First-principles data

According to WC, HfTaN2 in P-6m2 has a density of states N(E) averaged over approximately E_F ± 0.2 eV of 0.451 states/eV per atom and an average v_F of 3.654 10⁵ m/s.

According to PBEsol, tetragonal CdSnSeTe in P4/mmm, #123 has a density of states N(E) averaged over approximately E_F ± 0.2 eV of 0.234 states/eV per atom and an average v_F of 6.393 10⁵ m/s.

According to LDA+U, orthorhombic Ni2OSBr2 in Pmm2, #25 has a density of states N(E) averaged over approximately E_F ± 0.2 eV of 0.347 states/eV per atom, a spin polarisation of the electronic states near the Fermi level of 99.54 % and a maximum spin magnetic moment on a single atom of 1.345 μB.

According to LAK, rhombohedral HfNb2TaC4 in R3m, #160 has a density of states N(E) averaged over approximately E_F ± 0.2 eV of 0.279 states/eV per atom.

According to r²SCAN, AuCu3-type YIn3 has a density of states N(E) averaged over approximately E_F ± 0.2 eV of 0.420 states/eV per atom and an average v_F of 7.581 10⁵ m/s.

According to PBE, tetragonal ZrGa3 in I4/mmm, #139 has a density of states N(E) averaged over approximately E_F ± 0.2 eV of 0.290 states/eV per atom, an average v_F of 7.190 10⁵ m/s, an orientationally averaged unscreened plasma frequency of 5.003 eV, a ħω_p,ab of 5.151 eV, a c-axis unscreened plasma energy of 4.691 eV and a directionally averaged resistivity–mean free path product of 15.51 10⁻¹⁶ Ω m².

According to BLYP, tetragonal PbVO2S in P4/mmm, #123 (at 6 GPa) has a density of states N(E) averaged over approximately E_F ± 0.2 eV of 0.320 states/eV per atom, a spin polarisation of the electronic states near the Fermi level of 71.95 % and a maximum spin magnetic moment on a single atom of 1.016 μB.

At the LDA level, trigonal Cu2PbSnS5 in P3m1, #156 (at 1 GPa) shows a density of states N(E) averaged over approximately E_F ± 0.2 eV of 0.608 states/eV per atom.

At the PBE level, a nanosheet of VSnSe4 (+1% uniaxial strain in its plane, at right angles to a shortest lattice vector) shows a density of states N(E) averaged over approximately E_F ± 0.2 eV of 0.469 states/eV per atom.

At the LDA level, monoclinic Ti4Si3Ge in P2/m, #10 (at 5 GPa) shows a density of states N(E) averaged over approximately E_F ± 0.2 eV of 0.552 states/eV per atom.

At the rev-vdW-DF2 level, a nanosheet of MoReSe4 (+2.25% uniaxial strain along a shortest lattice vector) shows a density of states N(E) averaged over approximately E_F ± 0.2 eV of 0.535 states/eV per atom, a strain energy of 4.183 meV per atom and a uniaxial stress (tension positive) of 1.721 N/m.

At the WC level, tetragonal InSnTe2 in P4/mmm, #123 (-1% biaxial strain in the (001) plane) (remark: doubtful) shows a density of states N(E) averaged over approximately E_F ± 0.2 eV of 0.408 states/eV per atom.

At the PBEsol level, NbFeZn2 in P4/mmm shows a density of states N(E) averaged over approximately E_F ± 0.2 eV of 0.551 states/eV per atom, an average v_F of 4.144 10⁵ m/s, a spin polarisation of the electronic states near the Fermi level of -16.81 % and a maximum spin magnetic moment on a single atom of 2.444 μB.

According to PBEsol, rock-salt GeC in Fm-3m has a density of states N(E) averaged over approximately E_F ± 0.2 eV of 0.421 states/eV per atom, an average v_F of 7.005 10⁵ m/s and an energy difference ΔE with respect to the R3m phase of 791.3 meV per atom.

According to rSCAN, trigonal TaNbC2 in P3m1, #156 (on the lattice of TaNbN2) has a density of states N(E) averaged over approximately E_F ± 0.2 eV of 0.598 states/eV per atom.

At the PBEsol level, monoclinic TiPt3Si3Ge in Pm, #6 shows a density of states N(E) averaged over approximately E_F ± 0.2 eV of 0.552 states/eV per atom.